compound	space group	system	theory	remark	result
amorphous InGaZnO4 of low density (5.53 g/cm³)	-	In atom (with a share of the trapped electrons; neighbours O at 2.08, 2.27 and 2.52 Å; nearest metal Ga at 2.68 Å; 3.38 Å from the defect) at an O vacancy holding one H (charge -1; as H on metal; the missing O was bonded to 2 In, 1 Ga and 1 Zn; nearest metals Zn at 1.9 Å, Ga at 2.0 Å, In at 2.6 Å, In at 2.8 Å and Ga at 3.2 Å)	LAK on r2SCAN geometries	such values missed their lab check, which had only other elements; a learned potential made the glass; metals trap two of the electrons, and in HSE06 such forms are almost never as stable as charge +1	quadrupole coupling C_Q of ¹¹⁵In -533 MHz; field-gradient asymmetry η 0.30
4H-SiC	P6_3mc	substitutional Pt impurity at the Si site (Pt(Si)), 4H polytype, hexagonal Si site, charge state -1, 3 unpaired electrons, free-carrier scattering neglected, defect concentration 1×10²⁰ cm⁻³, T = 300 K, RTA	HSE06 (partly with r2SCAN force constants) + T-matrix and Boltzmann transport	the same calculation in r2SCAN missed its lab check on dopants that give free carriers; the defect's scattering is probably a little low; leaves out scattering by the defect's spin or reorientation; from a small supercell, whose images affect the defect strongly	phonon frequency (below which 50% of the heat is carried) 6.0 THz; phonon mean free path (below which 50% of the heat is carried) 110 nm
the aqueous cleavage of the Ge-S bond of Ge(OH)3-SGeH3 (a cluster model of sulfur-passivated germanium) by HCl	-	3 further explicit waters, etchant at 1 mol/L, its parts already together, associative path	ωB97M-V/SMD//B3LYP-D4	this method missed its lab check	electronic energy of the reactant complex relative to the separated reactants -51.1 kJ/mol; electronic energy of the first transition state relative to the separated reactants (Ge-Cl forms and H transfer) 22.1 kJ/mol; electronic energy of the intermediate relative to the separated reactants (adduct) 19.0 kJ/mol; electronic energy of the second transition state relative to the separated reactants (Ge-S breaks) 16.9 kJ/mol; electronic energy of the product complex relative to the separated reactants -17.7 kJ/mol
cubic Y2O3	-	Au interstitial (Au(i))	HSE06	-	distance from the Au atom to its nearest neighbour, O (charge +5) 2.01 Å; distance from the Au atom to its nearest neighbour, O (charge +4) 2.03 Å; distance from the Au atom to its nearest neighbour, O (charge +3) 2.02 Å; distance from the Au atom to its nearest neighbour, O (charge +1) 2.00 Å